TASK predicts that missing O atom near the interface of amorphous La2O3 with amorphous SiO2 (a-La2O3 side, 4.9 Å from interface 1, site with 4 La nearest neighbors) (remark: one site in one model; the glass itself may hold the carrier; includes a wider rearrangement of the stack; the carrier is trapped on other atoms nearby; not converged with the cell's size; the same calculation in HSE06 missed its lab check) has a trap energy ET − EV for the 0/-1 transition, with respect to the a-La2O3 valence band of 4.14 eV and a trap energy ET − EV for the -1/-2 transition, with respect to the a-La2O3 valence band of 4.32 eV.